Simulation summary

r²SCAN gives a Sn dopant on a Ta site (SnTa) (6-fold site) in ZrTa₄C₃ (P6₃/mmc, #194) (x_Sn = 4.17%) a lattice constant a of 3.143 Å, a lattice constant c of 25.77 Å, a mean distance from the doped site to its 6 nearest neighbours of 2.273 Å and a change in volume per atom of 0.570 %.
GGA-PBEsol gives CsRb₂CdF₅ (Immm, #71) a mean electron effective mass of 0.49 electron masses.
AM05 predicts that an As dopant on a Sn site (AsSn) (next to 2 Ge and 2 Si) in Sn₂Ge₅Si (Pm, #6) (x_As = 25%) has a density of states within about 0.4 eV of the Fermi level of 0.218 states/eV per atom.
HSE06+D3(BJ) gives TiMo₃Se₆Te₂ (Imm2, #44) a density of states within about 0.4 eV of the Fermi level of 0.249 states/eV per atom.
r²SCAN gives the (100) surface of InGa4Sb5 (I-4) (9.8 Å film) a surface energy of 0.73 J/m².
r²SCAN gives RbMgBi (P4/nmm, #129) a lattice constant a of 4.979 Å and a lattice constant c of 8.712 Å.
PET-OMAD-S (machine-learned potential) predicts that Ag₂HgSiS₄ (I4̄2m, #121) has a formation energy of -0.35 eV per atom.
GGA-PBEsol predicts that InGa₄AsSb₄ (Imm2, #44) has a shear modulus (Hill average) of 29.78 GPa, a Young's modulus (Hill average) of 75.00 GPa, a Poisson's ratio (Hill average) of 0.259, a Vickers hardness (empirical estimate) of 4.497 GPa, a longitudinal speed of sound in a polycrystal of 4.050 km/s and a transverse speed of sound in a polycrystal of 2.310 km/s.
r²SCAN predicts that Cr substituting for Ti (12-fold site) in Ti5Te4 (I4/m) (1 in 15) has a density of states within about 0.4 eV of the Fermi level of 0.790 states/eV per atom.
r²SCAN gives a neutral vacancy on the O sublattice (VO) in double perovskite strontium gallium tantalate (Fm3̄m, #225) (40-atom supercell) a mean outward shift of the defect site's first shell of neighbours of -0.292 Å and a largest shift of a host atom of 0.584 Å.
r²SCAN gives a Ga dopant on a Zn site (GaZn) (site 2 of 3) in Mg₃Cd₂Zn₃Se₈ (Pm, #6) (1-in-6 replacement) a lattice constant a of 7.257 Å, a lattice constant b of 4.188 Å, a lattice constant c of 13.82 Å, a mean distance from the doped site to its 4 nearest neighbours of 2.599 Å and a change in volume per atom of 1.307 %.
SevenNet-l3i5 (machine-learned potential) gives SnSiO4 (I41md) a volume of 10.3 Å³ per atom.
PBEsol+DMFT predicts that the (110) surface of Mn2GaGe (I4mm) (5.7 Å film) has a largest lasting moment of a d shell in the paramagnet of 3.677 μB and a largest instantaneous moment of a d shell of 3.788 μB.
vdW-DF3-opt2 gives the (110) facet of Pt₂Pd₃Cu (P4/mmm, #123) (d_slab = 5.8 Å) a work function of 5.53 eV.
r²SCAN predicts that a Ga dopant on a Pd site (GaPd) (site 2 of 2) in palladium pyrophosphate (Pd₂P₂O₇) (C2/c, #15) (1-in-8 replacement) has a substitution energy of -2.51 eV.
r²SCAN predicts that Sn₆Te₅ (C2/m, #12) has a mean distance from Te to its 6 nearest neighbours of 3.167 Å.
GGA-PBEsol gives Co₂AlSi (Fm3̄m, #225) (remark: without LO-TO splitting) a highest zone-center phonon frequency of 372 cm⁻¹.
r²SCAN predicts that a (110)-oriented film of SrFeN₂ (~9 Å thick, indexed on the ordered crystal's axes) has a density of states within about 0.2 eV of the Fermi level of 0.505 states/eV per atom.
MS-PBEl predicts that Zr₃Nb₂TaGe₄ (P2/m, #10) (remark: doubtful: it includes the strain energy of another functional's geometry) has an energy of mixing from Zr5TaGe4 and Nb5TaGe4 in the P4/m structure of -8.336 meV/atom.
r²SCAN predicts that a Ge dopant on an In site (GeIn) (site 2 of 4) in HgIn₄P₄S (R3m, #160) (1-in-16 replacement) has a substitution energy of 1.44 eV.
GGA-PBEsol predicts that Sn2OFBr (Cmme) has a mean electron effective mass of 0.30 electron masses.
r²SCAN gives Co5Si (P4/mmm) (remark: doubtful: it includes the strain energy of another functional's geometry) a formation energy of -0.12 eV per atom.
PBEsol+DMFT gives MnAgIn₂Se₃S (Cm, #8) a largest lasting moment of a d shell in the paramagnet of 4.160 μB and a largest instantaneous moment of a d shell of 4.225 μB.
vdW-DF3-opt2 predicts that a neutral Cu-on-Pd antisite in Sc4PdCu2Ga (R-3m) (32-atom cell) has a density of states within about 0.4 eV of the Fermi level of 0.780 states/eV per atom.